[r2SCAN] In-Ga-Zn oxide (amorphous, 3:2:1 metal atomic ratio), O atom (bonded to 1 In and 2 Ga; 3.41 Å from the defect) at interstitial H (charge +1; as a hydroxyl; nearest metals Ga at 2.4 Å, In at 2.5 Å, In at 2.8 Å, In at 2.9 Å and In at 3.0 Å) (remark: not checked against measurements; a learned potential made the glass; without the cell's charged background, about 0.2 eV higher per unit of positive charge; with the core hole its sign may differ): initial-state contribution to the O 1s binding energy shift from the average over O atoms in the defect-free film = 0.31 eV, O 1s BE shift (initial state only, same atom, defective minus pristine) = 0.14 eV
[RPBE//r²SCAN+rVV10] a-SiO₂ (1.4 free OH nm⁻²), etch step (*O)3SiF + HF(g) + H2O(g) → (*O)2SiF2 + *OH + H2O(g) (HF breaking the Si-O back bond, with H2O as the proton's relay), at the Si atom initially bonded to one F (1.58 Å) and three O (1.63, 1.63, 1.65 Å), 1.65 Å bond cleaved, 1.45 nm² surface cell (remark: not checked against measurements; one patch of a glass that a learned potential made; one site of one small amorphous model; other bonds change too; the surface is metastable, as it has a lower form): relative energy of the separated products (separated reactants = 0) = -1.50 eV, ΔE (separated reactants → adsorbed products) = -1.74 eV, E_des of the gaseous product = 0.24 eV
[HSE06] amorphous In-Ga-Zn oxide (In:Ga:Zn = 1:2:1), O vacancy with one H 3.8 Å away (charge 0; as H on metal; the missing O was bonded to 1 In and 2 Ga; the metals nearest to the vacant site are In at 1.5 Å, Ga at 1.8 Å, Zn at 2.3 Å, Ga at 2.8 Å and Zn at 3.7 Å) (remark: not checked against measurements; a learned potential made the glass): E(q) − [E(q+1) + E(q−1)]/2 (positive means charge state q is never stable) = 1.96 eV
[r2SCAN] amorphous In-Ga-Zn oxide (In:Ga:Zn = 4:1:1), O atom (bonded to 2 In and 1 Ga at 1.79 to 2.14 Å), defect-free, quenched sample 7 (remark: such values missed their lab check; a learned potential made the glass): nuclear quadrupole coupling constant C_Q of ¹⁷O = 5.39 MHz, EFG tensor asymmetry = 0.34